DFT results

barium iron cobalt phosphide (BaFeCoP2) (space group C2, No. 5)
functional: BEEF-vdW
remark: doubtful: it includes the strain energy of another functional's geometry
formation energy per atom: -0.82 eV per atom

Pb5SSe3Te (space group I4mm, No. 107)
functional: LAK
remark: doubtful: it includes the strain energy of another functional's geometry
formation energy per atom: -0.64 eV per atom

Sc-Hf-Au compound Sc5HfAu4 (space group P4/mmm, No. 123)
functional: vdW-DF-cx
remark: doubtful: it includes the strain energy of another functional's geometry
formation energy per atom: -0.66 eV per atom

copper tin zinc oxide (CuSnZn2O4) (space group P2/m, No. 10)
functional: MACE-MPA-0 (machine-learned potential)
formation energy per atom: -1.28 eV per atom

Si2CSn (space group Pmm2, No. 25)
functional: HSE06
remark: doubtful: it includes the strain energy of another functional's geometry
formation energy per atom: 0.92 eV per atom

Nb-Au-Zn compound NbAu6Zn (space group P4/mmm, No. 123)
functional: HSE06
formation energy per atom: -0.01 eV per atom

Zn2Hg2STe3 (space group P3m1)
functional: r2SCAN
formation energy per atom: -0.38 eV per atom

Ta-Co-Al compound TaCo4Al3 (space group I4/mmm, No. 139)
functional: PBEsol
formation energy per atom: -0.55 eV per atom